PBE+D3(BJ) predicts that zinc oxide [P63/mmc] has an energy relative to the zinc blende structure of 259.1 meV/atom.
r2SCAN+D3(BJ) predicts that wurtzite AlSb [P63mc] (remark: doubtful: it includes the strain energy of another functional's geometry) has an energy relative to the zinc blende structure of 8.42 meV/atom.